Computed values

With r²SCAN+SOC, we obtain for Hf substituting for Ti in ZrTiSi4 (space group Amm2) (1 in 5) a DOS within ~0.4 eV of EF of 0.248 states/eV per atom.